DFT results

We ran r2SCAN+rVV10 on the (101) surface plane of tetragonal Nd(HCO₂)(SO₄)·H₂O [#76] and found that its surface energy per unit area is 0.6 J m-2.
When tetragonal Ti₂Pt [#139] is calculated with r2SCAN, quasi-harmonic to first order, the direction-averaged linear expansion coefficient αL(300 K) computed with the r2SCAN functional is 10.0 ppm/K, the r²SCAN mean coefficient of linear thermal expansion (CLTE) between 300 and 1000 K is 10.5 ppm/K, the average Grüneisen parameter at 300 K (r2SCAN) is 2.07 and the r2SCAN thermal pressure coefficient at 300 K is 5.09 MPa/K.
When MoRu2 [Cmcm] is calculated with r2SCAN, with independent particles, the film extinction coefficient at 193 nm is 2.91, the film refractive index at 193 nm is 0.88 and the film thickness required to reach an optical density of 3 at 193 nm is 38 nm.
We ran ensemble Monte Carlo (on r2SCAN's valleys corrected by HSE06) on Mg2ZnAs2 [P3m1] (remark: with couplings borrowed from higher states) and found that its mean electron velocity over the first 50 nm of travel (E = 100 kV/cm, T = 600 K) is 0.75 10⁷ cm/s and its drift velocity of electrons at 600 K in an electric field of 100 kV/cm is 0.66 10⁷ cm/s.
When In3AlO6 [R-3] is calculated with r²SCAN, the crystallographic density Dx is 6.56 g/cm^3, the signed distance to the hull of all other phases (positive above) is 25 meV atom⁻¹ and the atomization energy per atom is 4.97 eV/atom.
When AgCdGaTe3 [I-42d] is calculated with r2SCAN+rVV10, the shear elastic modulus is 16 GPa and the modulus of elasticity in tension is 42 GPa.
We ran r2SCAN+rVV10 on cubic Th₃Sb₂As₂ [#199] and found that its bulk modulus B is 94 GPa.
We ran r²SCAN on monoclinic Ti₆In₂O [#12] and found that its shear elastic modulus is 58 GPa and its modulus of elasticity in tension is 149 GPa.
When tetragonal CaScBi [#139] is calculated with r²SCAN, the shear elastic modulus is 31 GPa and the modulus of elasticity in tension is 76 GPa.
We ran r²SCAN on Ba5B4O10F2 [C2/c] and found that its formation energy per atom is -3.2 eV/atom.
We ran r²SCAN on the (211) surface of chalcopyrite BeSnAs2 [I-42d] and found that its surface energy per unit area is 0.9 J m-2.
When monoclinic Rb₂Mn₃O₄ [#15] (temperature: 300, mass of: Rb, mass: 300.0) is calculated with Boltzmann equation in the hybrid HSE06, with Rb's mass set to 300 (remark: without scattering by spins), the average κL at 300 K (HSE06 BTE, one element's mass modified) is 1.25 W/m·K, the lattice thermal conductivity along the most conductive direction at 300 K from the Boltzmann transport equation (HSE06, atomic mass of one element changed) is 1.66 W/m·K, the lowest directional κL at 300 K from the HSE06 phonon Boltzmann transport equation with one element's mass modified is 0.96 W/m·K, the lattice thermal conductivity anisotropy ratio κ_max/κ_min at 300 K (BTE, HSE06, one element's mass changed) is 1.73, the HSE06-BTE mean phonon thermal conductivity κph at 300 K with no isotope disorder and the mass of one element substituted is 1.25 W/m·K and the κL along a at 300 K (HSE06 BTE, one element's mass changed) is 0.98 W/m·K.
We ran HSE on monoclinic SrYScTe₄ [#10] and found that its magnetic moment is 0.0 Bohr magnetons per atom.
We ran r2SCAN+U on monoclinic CaCu₂V₂O₈ [#14] and found that its formation energy per atom is -2.1 eV/atom.
We ran r²SCAN on the (100) surface plane of orthorhombic Mg₂TaN₃ [#36] and found that its ionisation energy is 4.9 eV.
We ran r²SCAN on orthorhombic K₂SiAs₂ [#72] and found that its EPC constant λ at a p-type doping level of 0.05 holes/atom (r2SCAN) is 0.101, its logarithmic average phonon frequency ω_log at 0.05 holes per atom in r2SCAN is 14.9 meV, its anisotropic Tc at a doping of 0.05 holes per atom (r2SCAN) is 0.0 K and its r2SCAN superconducting transition temperature at a doping of 0.05 holes per atom is 0.0 K.
When tetragonal AgZn₂InTe₄ [#121] is calculated with G0W0 from r2SCAN, the electron Fermi-surface complexity factor from one-shot GW is 0.9, the me* (G0W0, lightest direction) is 0.10 mₑ, the G0W0 electron effective mass along the heaviest direction is 0.11 mₑ, the assured n-type complexity factor calculated with G0W0 is 0.9 and the assured m*_DOS,e (G₀W₀) is 0.10 mₑ.
When trigonal Mg₂In₂Se₅ [#164] is calculated with r²SCAN, the atomic volume is 26 Å³/atom.
When tetragonal Cs₂K [#139] (NM calculation) is calculated with r2SCAN+rVV10, the atomic volume is 102 Å³/atom.
We ran r²SCAN on the (113) surface plane of orthorhombic Zr₃Rh₅ [#63] and found that its work function Φ is 3.9 eV.
We ran linear response in r2SCAN on tetragonal MgTi₄N₅ [#87] and found that its electron-phonon mass enhancement parameter λ at the r2SCAN level is 0.49.
When tetragonal Tl₂Cd₅Se₈ [#119] is calculated with Boltzmann equation in r2SCAN+rVV10, the off-diagonal share of the lattice thermal conductivity at 300 K from r2SCAN Boltzmann transport is 4.81 %, the max-to-min anisotropy ratio of the phonon thermal conductivity at 300 K from r²SCAN BTE calculations is 1.23, the worst-direction phonon thermal conductivity kph at 300 K (Boltzmann transport, r2SCAN) is 2.14 W/m·K, the mean relative phonon linewidth at 300 K (BTE, r2SCAN) is 2.29 % and the r²SCAN+rVV10 κl,avg at T = 300 K is 2.31 W/m·K.
We ran r²SCAN on cubic GdCu₆O₈Cl [#225] (remark: the magnetic order is undecided) and found that its largest atomic magnetic moment is 6.84 μB, its saturation magnetisation μ_0M_s is 0.30 T, its absolute DOS spin polarization at EF is 92 % and its min(E_non-FM) − EFM is -9 meV per magnetic atom.
We ran r²SCAN on Mn3Pt [P63/mmc] and found that its solar absorption efficiency of a flat surface is 44 %, its visible light transmission (VLT) at 10 nm film thickness is 20 %, its localised surface plasmon Q factor (−ε1/ε2) for 633 nm light is 0.00, its R(633 nm) is 54 %, its ⟨ε2^inter⟩ (λ = 800–2500 nm) is 30.4 and its volume-normalized absorption cross-section of a small spherical particle in water, averaged over λ = 700–1350 nm is 5.0 μm² per μm³.
We ran AMSET without the carriers' screening of phonons (r2SCAN's bands fitted to HSE06's, with spin-orbit coupling) on monoclinic Zn₂Sn₂Sb₃P [#5] and found that its AMSET-predicted Seebeck coefficient α at 600 K for 10¹⁹ cm⁻³ electron doping is -251 μV/K, its electron POP scattering rate at 600 K (undoped crystal) is 10.5 per ps and its POP share of the total electron scattering rate at 600 K (pure crystal) is 77 %.
We ran an independent-particle absorption spectrum (r2SCAN, shifted to HSE06's gap) on tetragonal LaOF [P4/nmm] and found that its computed absorption onset offset E_onset − Eg is 0.27 eV, its birefringence Δn at 589 nm is 0.046 and its n(589 nm) is 1.82.
When tetragonal BaLa₂PtO₅ [#127] is calculated with DD-RSH-CAM with spin-orbit coupling, the computed VBM–CBM gap is 4.4 eV.
When orthorhombic Ni₃As₂ (trinickel diarsenide) [#72] is calculated with r²SCAN, the shear elastic modulus is 58 GPa and the modulus of elasticity in tension is 154 GPa.
When cubic Ba₃WO₆ (tribarium tungstate) [#225] is calculated with MPB, on r2SCAN with the gap of HSE06, the minimum center-to-center spacing of two waveguides at a wavelength of 450 nm is 745 nm.
We ran rev-vdW-DF2 on orthorhombic TeO₂ (tellurium dioxide) [#19] and found that its formation energy per atom is -1.1 eV/atom. Measurements on TeO2 (P41212) find a formation enthalpy of -77.58 kcal/mol (291 K).
We ran r2SCAN+rVV10, from the Fermi surface on LiAu2Ga2 [Pmmn] and found that its mean free-carrier plasma frequency ωpl is 7.09 eV.
When Cu2MnAlSe4 [I-4] is calculated with HSE, the crystallographic density Dx is 4.84 g/cm^3 and the signed distance to the hull of all other phases (positive above) is 46 meV atom⁻¹.